[r²SCAN] Zr₂N₂Se in P6₃/mmc: atomic volume = 15 Å3/atom
[LDA] AlP in P42/mnm, +3% biaxial strain in the (100) plane, other dimensions held: wavenumber of the lowest-lying optical phonon at the Brillouin zone centre (negative if imaginary) = 62.32 cm^-1, mean clamped-ion dielectric constant = 8.222, directionally averaged long-wavelength refractive index = 2.867 [lab value: unstrained AlP (F-43m): refractive index = 3.027; unstrained AlP (zincblende, F-43m): electronic permittivity = 7.6 (300 K)]
[GGA-PBEsol] KSnAs in P3m1: stiffness matrix element C13 = 14.49 GPa, stiffness matrix element C33 = 38.48 GPa, stiffness matrix element C44 = 12.48 GPa, Poisson's ratio (Voigt–Reuss–Hill average) = 0.263, isotropic aggregate VP = 3.389 km/s, S-wave velocity of the polycrystalline material = 1.921 km/s
[PET-OMat-S (machine-learned potential)] HgInPSe in R3m: maximum zone-centre phonon frequency ω_max of the modelled cell = 314.1 cm^-1
[GGA-PBEsol] Ga3GeCN3 in Pm: wavenumber of the lowest-lying optical phonon at the Brillouin zone centre (negative if imaginary) = 137.3 cm^-1, mean clamped-ion dielectric constant = 6.405, directionally averaged long-wavelength refractive index = 2.531
[GGA-PBEsol] Tl₂SnTe in I4̄2d (remark: without LO-TO splitting): highest-frequency Γ mode without LO–TO splitting = 156 cm^-1
[r2SCAN-L] InAl₂NSb₂ in Cm: atomic volume = 23 Å3/atom
[r²SCAN] hcp Fe in P63/mmc: electronic density of states near the Fermi level (within about 0.2 eV) = 1.163 states/eV per atom, mean carrier speed at the Fermi energy = 3.712 10⁵ m/s, stiffness matrix element C12 = 195.2 GPa, stiffness matrix element C13 = 165.4 GPa, stiffness matrix element C44 = 181.2 GPa